LiSrZnF6 (space group P312, no. 149), point defect V_F⁰, 27-atom cell; DFT-r2SCAN; electronic DOS in a window of about ±0.4 eV centered on the Fermi energy: 0.529 states/eV per atom
Hf4AuSnN2 (space group P-6m2, no. 187), point defect Hf_Au⁰, 32-atom cell; HSE12; electronic DOS in a window of about ±0.4 eV centered on the Fermi energy: 0.311 states/eV per atom
CdHg2Zn2Te5 (space group R3m); DFT (LDA) (remark: doubtful: it includes the strain energy of another functional's geometry); formation energy from the elements: -0.25 eV atom⁻¹
SrPdPt2O6 (space group Cmmm), Ni substituting for Pd, 1 in 4; N12-SX; calculated maximum gap around the Fermi energy: 1.784 eV; calculated highest occupied to lowest unoccupied eigenvalue gap: 1.784 eV
ε-molybdenum trioxide, point defect Te_Mo, 1 in 8; DFT-HSE06; calculated maximum gap around the Fermi energy: 2.675 eV; calculated highest occupied to lowest unoccupied eigenvalue gap: 2.675 eV [experiment: undoped MoO3 (α, orthorhombic): band gap 3.0 eV (bulk, approximate value)]
MgZrRhZn (space group F-43m, no. 216), point defect V_Zn⁰, 32-atom cell; TASK; electronic DOS in a window of about ±0.4 eV centered on the Fermi energy: 0.593 states/eV per atom
Y2FeAl5Ga (space group I4mm, no. 107); MACE-MPA-0 (machine-learned potential); cell volume per atom: 18.2 Å3/atom
Al6P5As (space group C222, no. 21), point defect Hg_Al (next to 1 As and 3 P), 1 in 24; DFT-r2SCAN; energy of substitution: 2.80 eV
Sc5As4Se (space group C2/m), Bi substituting for As (site 2 of 2), 1 in 12; optPBE-vdW; electronic DOS in a window of about ±0.4 eV centered on the Fermi energy: 0.260 states/eV per atom
Ti5NbC3 (space group C2/m, no. 12), point defect Hf_Ti (site 2 of 4), 1 in 20; PET-OMat-S (machine-learned potential); energy of substitution: 0.17 eV
CoNi3 (1 1 0) (space group P4/mmm, no. 123), 5.2 Å film; DFT-PBEsol; mean nearest-neighbour distance: 2.411 Å; slab thickness d between the centres of the outermost atoms: 3.374 Å; separation of the closest pair of atoms: 2.410 Å
Ag4Zn3 (space group I4/mmm, no. 139), point defect Ag_Zn⁰ (next to 4 Ag and 8 Zn), 35-atom cell, Zn-rich; PET-MAD-S 1.6 (machine-learned potential) (remark: doubtful: it relaxed to a cell whose proportions differ from the given one's by over 8%); formation enthalpy: 0.02 eV